Computed values

Q: What does r2SCAN meta-GGA give for LiLu2Al (Fm-3m)?
A: The net magnetization is 0.00 μ_B/atom.

Task: estimate the r2SCAN meta-GGA result for ZrRh6Si4 (P-6m2).
Answer: density ρ 8.81 g/cm³, energy relative to the most stable decomposition products -25 meV/atom, cohesive energy 6.15 eV/atom and D(EF) 0.34 per eV per atom